Calculated properties

crystal; space group; system; method; remark; result
CsZnInCl6; P312, no. 149; -; DFT (PBEsol); -; energy of formation -1.41 eV per atom
Ba2TiSnS6; P4mm, no. 99; (001) in-plane biaxial strain of -2.4%; DFT-LDA; doubtful: it relaxed to a cell whose proportions differ from the given one's by over 8%; "density of states within about 0.2 eV of the Fermi level 0.275 states/eV per atom; energy relative to the unstrained cell 5.118 meV/atom; mean in-plane stress, positive in tension -1.062 GPa"
Fe2Mn; Immm, no. 71; -; MEAM (force field); not the ground state; bulk modulus 148 GPa
HfTiNbSn; P4mm, no. 99; under biaxial strain of +1.6% in the (001) plane, other dimensions fixed; HISS; -; "density of states within about 0.2 eV of the Fermi level 0.432 states/eV per atom; mean Fermi velocity 5.310 10⁵ m/s; energy relative to the unstrained cell 9.614 meV/atom; mean in-plane stress, positive in tension 4.708 GPa"